DFT results

[r²SCAN] amorphous InGaZnO4 of low density (4.75 g/cm³), O atom (bonded to 1 Ga and 2 Zn; 3.62 Å from the defect) at an O vacancy (charge +2; the missing O was bonded to 2 Ga and 1 Zn; nearest metals Ga at 2.5 Å, Ga at 2.9 Å, Zn at 3.0 Å, Ga at 3.6 Å and In at 3.8 Å) (remark: such values missed their lab check; a learned potential made the glass): ¹⁷O NMR quadrupolar coupling parameter C_Q = 5.22 MHz, EFG asymmetry parameter η = 0.27
[r2SCAN+rVV10] hydroxylated monoclinic HfO2(-111), with 2.3 terminal OH and 2.3 bridging OH per nm², reaction O-H* + SiMe2(NMe2)2 → O-SiMe2(NMe2)* + HNMe2 (first ligand exchange), 1.31 nm² cell: difference in zero-point energy between the transition state and the adsorbed state = 0.05 eV, ΔZPE of the transition state relative to the separated reactants = 0.05 eV, zero-point energy correction to the adsorption energy before reaction = 0.00 eV
[CCSD(T) with measured sublimation enthalpies and rev-vdW-DF2's formation energy of the solid] net ALD reaction MoF5(g) + 13/4 SiH4(g) → MoSi2(s) + 13/2 H2(g) + 5/4 SiF4(g): reaction enthalpy at 298 K = -9.96 eV
[DD-PBE0] O2_i molecule in a-In-Ga-Zn-O at an In:Ga:Zn atomic ratio of 4:1:1, E_F at CBM, vs. O2(g), site bordering a void, molecular O2 with S = 1 for q = 0, one O without metal bonds, the other with O–In bond length 2.48 Å (remark: a learned potential made the glass; not checked against measurements, and a related check on crystals missed; without dispersion; one site in one model; includes a lasting rearrangement of the glass): defect formation energy, q = -1 = 0.60 eV, defect formation energy, q = -2 = 0.03 eV
[transition-state theory on HSE06//r2SCAN+rVV10] single Ge adatom on bare Ge(100), with buckled dimers (p(2×2)) (remark: the same calculation in r2SCAN+rVV10 missed its lab check on barriers; the prefactor is assumed, and may be tenfold off): rate constant k_hop(25 °C) per path, easiest direction = 480 s⁻¹, rate constant k_hop(100 °C) per path, easiest direction = 65000 s⁻¹, rate constant k_hop(250 °C) per path, easiest direction = 1.9e+07 s⁻¹, rate constant k_hop(400 °C) per path, easiest direction = 4.7e+08 s⁻¹
[HSE06 on r2SCAN geometries] amorphous In-Ga-Zn-O (In:Ga:Zn = 2:3:1), O atom (neighbours Ga at 1.95 Å (which has 4 O), In at 2.22 Å (5 O), In at 2.25 Å (6 O), In at 2.47 Å (5 O); 3.87 Å from the defect) at interstitial H (charge -1; as H on metal; nearest metals Ga at 1.5 Å, Ga at 1.9 Å, Ga at 3.1 Å, Ga at 3.6 Å and In at 3.8 Å) (remark: such values missed their lab check; a learned potential made the glass; usually not the lowest form at this charge; includes a lasting rearrangement of the glass): ¹⁷O NMR quadrupolar coupling parameter C_Q = 2.67 MHz, EFG asymmetry parameter η = 0.53
[r2SCAN-D4/SMD//B3LYP-D4] Si–O bond cleavage in SiF3-OAs(OH)2 (a cluster model of As-doped oxide) by HF2⁻ in aqueous solution, associative attack at 1 molar etchant, with 3 more water molecules included explicitly (remark: this method missed its lab check): ΔG(INT3, adduct) vs. separated reactants at 25 °C = -29.8 kJ mol⁻¹, Gibbs energy of the fourth transition state relative to the separated reactants (Si-F forms and H transfer, 25 °C) = -6.5 kJ/mol, Gibbs free energy of the fourth intermediate (adduct) relative to the separated reactants at 25 °C = -32.7 kJ mol⁻¹, Gibbs free energy of the fifth intermediate (adduct) relative to the separated reactants at 25 °C = -48.8 kJ mol⁻¹, Gibbs energy of the sixth activated complex (Si-O cleavage) minus the summed Gibbs energies of the isolated reactants at 25 °C = -28.0 kJ mol⁻¹, ΔG(separated reactants → product complex) at 25 °C = -58.0 kJ mol⁻¹
[r2SCAN molecular dynamics] bare silicon (100) with p(2×2) dimer buckling, recoil ejection of Si from the surface, kick 50° from the outward normal at a random open azimuth to the Si atom, which has 3 Si-Si bonds to the surface and is outermost, 1.18 nm² cell at 0 K, one trajectory after a recoil of 14.27 eV: outward normal displacement of Si at t = 100.7 fs = 3.51 Å
[PBEsol on r2SCAN geometries] Ta2N (ditantalum nitride) (space group P-31m, #162), substitutional gold on the nitrogen site, most favorable crystallographically distinct site (remark: not checked against measurements): dissolution energy of Au with bulk Au and N2 as reference states = 9.09 eV
[r2SCAN + T-matrix and Boltzmann transport] alpha-Ga2O3 (space group R-3c), In on Ga's site, neutral, 1e20 defects/cm³ (remark: this method missed its lab check): lattice thermal conductivity perpendicular to the c axis at 300 K = 15.3 W/(m K), κ_ph(300 K) along c = 15.9 W/(m K)
[r2SCAN on HSE06 geometries] 4H-SiC (space group P63mc), B on Si's site next to interstitial O, 4H polytype, charge 0, spin 1/2, on the hexagonal site of Si, about C1 symmetry, nucleus: O with 1 B at 1.38 Å and 1 C at 1.44 Å, part of the defect, 2.29 Å from the atom with the most spin (remark: in a test radical the isotropic part was over 25% off the all-electron value): isotropic ¹⁷O hyperfine constant A_iso = -134 MHz, ¹⁷O dipolar hyperfine coupling T (A∥ = a_iso + 2T) = -9.64 MHz
[PBE0-D3(BJ) on r2SCAN+rVV10 geometries] non-crystalline SiCN hydrogenated to 39 at.% H (cell formula Si36N22C28H54), reaction Si-N + HF → Si-F + H-N of one molecule with one Si-N bond, at one 1.77 Å bond picked for a low transition state, with the attacked Si bonded to 1 H and 3 N, and the leaving N to 1 H and 2 Si at angles of 114° and 126° to the bond (remark: the glass is a bond-switching model): computed Γ-point band gap of the cell before the molecule is introduced = 5.67 eV, computed Γ-point band gap of the supercell in the pre-reaction complex = 5.69 eV, computed product-state energy gap of the cell at the Gamma point = 5.69 eV